- 4H-CSi, O-B pair (O$_{\mathrm{C}}$–B$_{\mathrm{C}}$), 4H phase, +1 charge state, occupying two C sites, one coordinated by 4 Si at 1.89 Å and the other by 4 Si at 1.88–1.90 Å: r2SCAN (remark: such values missed their lab check) initial-state C 1s binding-energy shift from the perfect crystal (mean over 2 atoms 3.4 Å from the defect's centre) 0.65 eV, initial-state C 1s binding-energy shift from the perfect crystal (one atom 3.8 Å from the defect's centre) 0.57 eV, initial-state C 1s binding-energy shift from the perfect crystal (mean over 2 atoms 4.0 Å from the defect's centre) 0.64 eV, initial-state C 1s binding-energy shift from the perfect crystal (mean over 2 atoms 4.4 Å from the defect's centre) 0.55 eV
- C (Fd-3m), N on C's site next to O on C's site, charge -1: r2SCAN (remark: such values missed their lab check) initial-state C 1s binding-energy shift from the perfect crystal (mean over 2 atoms 2.8 Å from the defect's centre, the lower in value of 2 sorts there) -1.46 eV, initial-state C 1s binding-energy shift from the perfect crystal (one atom 2.8 Å from the defect's centre, the higher in value of 2 sorts there) -0.86 eV, initial-state C 1s binding-energy shift from the perfect crystal (one atom 3.1 Å from the defect's centre) -0.65 eV, initial-state C 1s binding-energy shift from the perfect crystal (mean over 4 atoms 3.2 Å from the defect's centre) -0.77 eV, initial-state C 1s binding-energy shift from the perfect crystal (one atom 3.3 Å from the defect's centre) -1.38 eV, initial-state C 1s binding-energy shift from the perfect crystal (mean over 2 atoms 4.3 Å from the defect's centre) -1.15 eV